Calculated properties

## InAlMgO₄ (R3m, rhombohedral)
DFT (PBE) results
mean atomic volume: 11.5 Å^3/atom